G0W0@r2SCAN gives K₄Hf₅O₁₂ (potassium hafnium oxide) [P3̄m1, trigonal] (remark: or more) a G0W0 hole effective mass along the heaviest direction of 50 m₀.